PbCoLaGeSi (space group No. 44) by MACE-MPA-0 (machine-learned potential) -> Debye temperature from elastic constants 178.4 K
NbW₂TiSe₈ (space group No. 187) by GFN1-xTB (tight binding) -> average DOS within approximately ±0.4 eV of the Fermi level 0.595 states/eV per atom
TiHf₂N(010) surface (space group No. 71), 6.1 Å film by PBEsol -> surface energy per unit area 2.06 J/m^2
Cu₃MoSe₄ (space group No. 215), substitutional Cl on the Se site, 1 in 16 by LDA (remark: doubtful: it includes the strain energy of another functional's geometry) -> substitution energy E_sub 0.56 eV
Ni₇Co (space group No. 225) by PET-OMat-S (machine-learned potential) -> V/N 10.8 Å³ per atom
TiTe₄ (space group No. 124) by LDA -> average DOS within approximately ±0.2 eV of the Fermi level 0.375 states/eV per atom
BiSc₂O(100) surface (space group No. 129), 10.5 Å film by LDA -> average DOS within approximately ±0.2 eV of the Fermi level 0.652 states/eV per atom
UPb2TeO8 (space group P21/c), (001) surface, 11.9 Å film by LDA+U -> surface energy per unit area 0.76 J/m^2
GaNiRuV (space group No. 119) by r²SCAN -> theoretical energy band gap 0.00 eV
NiTaGe (space group No. 62) by SevenNet-0 (machine-learned potential) -> ΔHf -0.47 eV atom⁻¹
AuK₅P₂ (space group No. 166) by PET-OMat-S (machine-learned potential) -> elastic constant C44 5.49 GPa, Poisson's ratio (Hill) 0.305, polycrystalline longitudinal elastic wave velocity vl 3.210 km/s, isotropic aggregate VS 1.700 km/s, Debye temperature from elastic constants 180.1 K
Ti₂TaHfSe₈ (space group No. 8) by rVV10 -> average DOS within approximately ±0.4 eV of the Fermi level 0.435 states/eV per atom
Cu₆Mg₆Ca (space group No. 191), neutral missing Mg atom (15-fold site), 39-atom cell by HSE06 -> average DOS within approximately ±0.4 eV of the Fermi level 0.368 states/eV per atom
GaZn₂Rh(0001) surface (space group No. 194), 11.9 Å film by r²SCAN -> mean NN distance 2.495 Å, film thickness (nucleus to nucleus) 10.29 Å, shortest interatomic distance 2.416 Å
GaLaSe₂ (space group No. 6) by PBEsol (remark: doubtful) -> static relative permittivity 24.6
Hg₂MgSe₂S (space group No. 1) by B3PW91 -> ΔH_mix relative to MgHg₂S₃ (Cm) and MgHg₂Se₃ (Cm) 0.398 meV atom⁻¹